DFT results

At the PET-MAD-S 1.6 (machine-learned potential) level, Ni3AuSe (space group Pm-3m) shows a stiffness matrix element C11 of 281.5 GPa, a stiffness matrix element C12 of 41.79 GPa and a stiffness matrix element C44 of -18.86 GPa.
At the r2SCAN level, orthorhombic MgV2O5 (space group Cmcm) (+3.38% shear strain between [001] and [100]) shows a maximum spin magnetic moment on a single atom of 1.023 μB, an energy relative to the unstrained structure of 3.995 meV per atom and a tangential stress of 2.986 GPa.